Simulation summary

[PBEsol] MoNb3Ru2 (space group P4/mmm): ΔEf = -0.2 eV atom⁻¹
[N12] La4N4NiPd (space group Cmmm): ΔEf = -1.0 eV atom⁻¹
[HSE06] N7V3Zr4 (space group R3m): ΔEf = -1.4 eV atom⁻¹
[PBEsol] BaGePtSr (space group R3m): ΔEf = -0.7 eV atom⁻¹
[HSE06] O6RuSb2Sr3 (space group P-3m1) (remark: doubtful: it includes the strain energy of another functional's geometry): ΔEf = -1.7 eV atom⁻¹
[r2SCAN+D3(BJ)] Se6TiVZr (space group Cm): ΔEf = -1.2 eV atom⁻¹
[HSE06] SrMgZnGa2 (space group I-4m2): ΔEf = -0.4 eV atom⁻¹
[r2SCAN+SOC] BRh6Sc2 (space group Fm-3m) (remark: doubtful: it includes the strain energy of another functional's geometry): ΔEf = -0.8 eV atom⁻¹
[LDA] Cs2Hg2SnTe4 (space group C2/m): ΔEf = -0.6 eV atom⁻¹
[HSE06] CsNa2S4Ta (space group I-42m): ΔEf = -1.3 eV atom⁻¹
[SevenNet-l3i5 (machine-learned potential)] Ga2Hf2Pt (space group C2/m): ΔEf = -0.7 eV atom⁻¹
[r²SCAN] Ir2Ta (space group I41/amd): ΔEf = -0.7 eV atom⁻¹
[LDA] ClK2ORb (space group P4/mbm) (remark: doubtful: it includes the strain energy of another functional's geometry): ΔEf = -1.6 eV atom⁻¹
[r2SCAN+D3(BJ)-ATM] Ti2Pt2S6TeSe (space group P1): ΔEf = -0.9 eV atom⁻¹
[PBEsol] Hf3ZrCo4Ni4In4 (space group P-43m): ΔEf = -0.4 eV atom⁻¹
[r2SCAN+D3(BJ)] PtSe4V (space group C2/m), ultrathin sheet, layer count 1: ΔEf = -0.5 eV atom⁻¹